Simulation summary

r2SCAN+DMFT on the frontier bands at 600 K predicts that 2H-NbSe2 (P63/mmc) has a single-axis instantaneous local moment (frontier-band DMFT) of 0.96 μB.
r2SCAN+DMFT on the frontier bands at 600 K predicts that MoZrBa$_2$O$_6$ (P4/mmm) (bands: r2scan, kelvin: 600) has a single-axis instantaneous local moment (frontier-band DMFT) of 1.95 μB.
r2SCAN+DMFT on the frontier bands at 600 K gives orthorhombic LaTiO3 (Pnma) (bands: r2scan, kelvin: 600) a single-axis instantaneous local moment (frontier-band DMFT) of 1 μB.